First-principles data

compound; symmetry; system; functional; remark; result
HfZrO4; Pc, No. 7; Sr_{Hf} center, overall spin moment 1 μB when the defect charge is +1, 0 μB when it is 0; DD-r2SCAN; "the same atoms are lower as another defect; the host also self-traps holes; such values missed their lab check"; vertical photoionization energy (hole release from charge +1) 2.55 eV
monoclinic HfO2; P21/c, No. 14; (Lu_{Hf}–In_{Hf}) defect complex, overall spin moment 1 μB when the defect charge is -1, 0 μB when it is -2, metastable arrangement when it is -1; HSE06; "one charge is never the lowest (negative U); the pair isn't bound at some charges; the host also self-traps holes; such energies were too low in their lab check"; vertical photoionization energy (hole release from charge -1) 1.94 eV
bixbyite In2O3; Ia-3, No. 206; (Vac_{O}–Hf_{In}) defect complex, In site with O coordination number 6 and average bond distance 2.19 Å, supercell moment 0 μB for charge +3, 1 μB for charge +2; r2SCAN; "the pair isn't bound at some charges; such energies were too low in their lab check"; vertical photoionization energy (electron release from charge +2) 0.73 eV
4H-SiC; P63mc, No. 186; hydrogen in an interstitial position adjacent to a vanadium substitutional on silicon, at the h site of Si, total magnetic moment 2 μ_B for q = 0 and 1 μ_B for q = -1, metastable configuration for q = 0; r2SCAN; "a lower electronic state was found; such energies were too low in their lab check"; "vertical photoionization energy (electron release from charge -1) 2.51 eV; vertical emission energy if radiative (hole capture at charge -1) 0.10 eV"